{"compound": "Ti4Al5", "space_group": "I4/mmm", "method": "r2SCAN", "resistivity times mean free path along worst axis [×10⁻¹⁶ Ω m²]": 29.2}
{"compound": "barium monogermanide", "space_group": "Cmcm", "method": "r2SCAN", "resistivity times mean free path along worst axis [×10⁻¹⁶ Ω m²]": 239}
{"compound": "AuSn", "space_group": "P2_1/m", "method": "r2SCAN", "resistivity times mean free path along worst axis [×10⁻¹⁶ Ω m²]": 9.74}
{"compound": "ordered Hf0.5Ti0.5Au2", "space_group": "P4/mmm", "method": "r2SCAN", "resistivity times mean free path along worst axis [×10⁻¹⁶ Ω m²]": 93.3, "spin polarisation of current [%]": -11}
{"compound": "Mg2PdPt3Si4", "space_group": "P-4m2", "method": "r2SCAN", "resistivity times mean free path along worst axis [×10⁻¹⁶ Ω m²]": 14.2}
{"compound": "Pd12CuSn3", "space_group": "P4/mmm", "method": "r2SCAN", "resistivity times mean free path along worst axis [×10⁻¹⁶ Ω m²]": 20.6}
{"compound": "ScRuIn5", "space_group": "P4/mmm", "method": "r2SCAN", "resistivity times mean free path along worst axis [×10⁻¹⁶ Ω m²]": 20.4}
{"compound": "Sc2PdAu", "space_group": "P4/mmm", "method": "r2SCAN", "resistivity times mean free path along worst axis [×10⁻¹⁶ Ω m²]": 8.62}
{"compound": "AuTa2S4", "space_group": "Imm2", "method": "r2SCAN", "resistivity times mean free path along worst axis [×10⁻¹⁶ Ω m²]": 39.3}
{"compound": "ZrCoIn5", "space_group": "P4/mmm", "method": "r2SCAN", "resistivity times mean free path along worst axis [×10⁻¹⁶ Ω m²]": 27.5}
{"compound": "Nb5VRu4", "space_group": "C2/m", "method": "r2SCAN", "resistivity times mean free path along worst axis [×10⁻¹⁶ Ω m²]": 33.6}
{"compound": "La2Zn2Al3", "space_group": "C2/m", "method": "r2SCAN", "resistivity times mean free path along worst axis [×10⁻¹⁶ Ω m²]": 24.1}